Simulation summary

Na3O7ScSi2 (space group Pnma) by r2SCAN shifted to the HSE06 gap → refractive index in the long-wavelength limit 1.62, electronic part of the relative permittivity (ε_el) 2.61, refractive index at a wavelength of 589 nm 1.63, long-wavelength Δn 0.011, birefringence Δn at 589 nm 0.012, Abbe number 51
Cd2K2PbTe4 (space group C2/m) by r2SCAN shifted to the HSE06 gap with spin–orbit coupling → refractive index in the long-wavelength limit 2.78, electronic part of the relative permittivity (ε_el) 7.75, refractive index at a wavelength of 589 nm 3.40, long-wavelength Δn 0.076, birefringence Δn at 589 nm 0.232, direct absorption edge (α = 1 μm⁻¹) 1.83 eV
GeNa2S4Sr (space group R3c) by r2SCAN shifted to the HSE06 gap → refractive index in the long-wavelength limit 2.07, electronic part of the relative permittivity (ε_el) 4.29, refractive index at a wavelength of 589 nm 2.14, long-wavelength Δn 0.031, birefringence Δn at 589 nm 0.035, Abbe number 20
CaGeSn2Te4 (space group P2/m) by r2SCAN+rVV10 shifted to the HSE06 gap → refractive index in the long-wavelength limit 4.91, electronic part of the relative permittivity (ε_el) 24.1, refractive index at a wavelength of 589 nm 4.98, long-wavelength Δn 0.218, birefringence Δn at 589 nm 0.809, direct absorption edge (α = 1 μm⁻¹) 0.83 eV